First-principles data

We ran DFT-r2SCAN on Eu₂CuS₃ (No. 62) and found that its magnetic polarization J is 1.20 T and its spin polarization P at the Fermi energy is 100 %.
When V₃TeI₄Cl₃ (No. 8) is calculated with r2SCAN+U+rVV10, the magnetic polarization J is 0.22 T.
We ran DFT-r2SCAN on MgTa₄Ru₅ (No. 123) and found that its magnetic polarization J is 0.077 T and its spin polarization P at the Fermi energy is 53 %.
When V₆NiAs (No. 200) is calculated with DFT-r2SCAN, the magnetic polarization J is 0.37 T and the spin polarization P at the Fermi energy is 10 %.